Within DFT-r2SCAN, the cubic Zr3N4(321) surface is found to have a specific surface energy of 1.98 J m⁻². Within DFT-r2SCAN, the Li12Ca2La2Te3(0001) surface [R-3m, #166] is found to have a specific surface energy of 0.49 J m⁻².